With r2SCAN+D3(BJ), we obtain for ordered MoS0.25Se0.25Te1.5 in Pm, #6 (+1% axial strain in the [010] direction) a maximum first-shell bond length around molybdenum of 2.726 Å and a mean lateral strain ε_lat of -0.205 %. With PBE, we obtain for Zr2Mo2InTe8 in Imm2, #44 (biaxial ε_∥ = +0.5%, (001) plane) a maximum first-shell bond length around molybdenum of 3.289 Å and a lattice strain perpendicular to the (001) planes of -0.443 %.